Formula  Case  Theory  Remark  Br binding energy at fixed charge state q = 0 (free-atom reference, positive = bound) [eV]  Bromine binding energy referenced to the free atom for a Fermi level at the silicon valence band edge (positive when bound) [eV]  Br detachment energy to a free atom (electron chemical potential at Si midgap, positive if bound) [eV]  Br binding energy with respect to the isolated atom, Fermi energy at the conduction-band edge of Si (positive if binding is favourable) [eV]
Si4O5N2 on Si(001)  Si dangling bond (backed by three Si, a model of the Pb1 centre) with added Br near the interface, 1.1 Å into the Si from interface 2  HISS  one site in one model; the site was built around H, so may be tight; a lower structure may be missing; not checked against measurements  1.49  1.27  1.49  1.49